Simulation summary

r²SCAN+rVV10 predicts that Fe replacing Si (Fe_Si) in Sn6SiO8 [F-43m] (1 in 4) has a largest spin moment on one atom of 3.801 μB.
r2SCAN predicts that V2Co2RhPt [Pm] has a density of states within about 0.4 eV of the Fermi level of 0.986 states/eV per atom and an energy of mixing from V2Rh3Pt and V2Co3Pt in the Cmmm structure of 5.359 meV/atom.
r2SCAN predicts that a two-dimensional crystal of InNbO3 has a lattice constant a of 5.293 Å and a height between the outermost atoms of 5.051 Å.
rev-vdW-DF2 gives a sheet of In2Sb4Te9 [Cm] (2 layers) (remark: doubtful: the gap is so narrow that the bands may be inverted) a hole mass (harmonic mean over directions) of 0.286 m_e.